DFT results

crystal & system & functional & remark & energy threshold for recoil-induced ejection (E$_{thr}$) [eV] & recoil threshold in units of the frozen-atom removal energy \\
\hline
initially clean asymmetric-dimer Ge(100)-p(2×2) with HF added to a coverage of 1.6 × 10¹⁴ cm⁻² & recoil ejection of F from the surface, F recoil perpendicular to and away from the surface, outermost site, 1 F–Ge surface bond, cell area 1.28 nm², 0 K & r²SCAN molecular dynamics & this method missed its lab check on differences between elements' cohesive energies & 5.11 & 1.05 \\